First-principles data

| crystal | space group | functional | remark | effective mass of electrons [m0] |
|---|---|---|---|---|
| RbAlSi | P-6m2 | r²SCAN | - | 0.30 |
| SrZnTeO5 | C2/c | AM05+U | - | 0.36 |
| Mg3Hf3Ir3In2Ga | Imm2 | vdW-DF3-opt1 | doubtful | 1.01 |
| ordered Ge0.1Si0.9 | Imm2 | MS-B86bl | - | 0.28 |
| HfSiC2 | P63mc | r²SCAN | - | 0.35 |
| MgHgZnCdTe4 | Cm | GLLB-SC | - | 0.09 |
| BaMgTe2 | R-3m | PBEsol | - | 0.37 |
| Li2RaSnSe4 | I-42m | PBEsol+SOC | - | 0.46 |
| Pb7S2Se2Te3 | R-3m | PBEsol | - | 0.12 |
| Na2CuGaF6 | C2/m | PBEsol | - | 0.75 |
| NaLaRuH6 | F-43m | TM | - | 0.75 |
| Ca2OS | R-3m | r²SCAN | - | 0.49 |
| Cs3SO4Br | P-43m | vdW-DF2 | - | 0.42 |
| SnHgS2 | P3m1 | LDA | - | 0.64 |
| GaSbO3 | R3m | r²SCAN | - | 0.36 |
| ordered Sn0.2Ge0.1Si0.7 | R3m | r²SCAN | doubtful: the gap is so narrow that the bands may be inverted | 0.31 |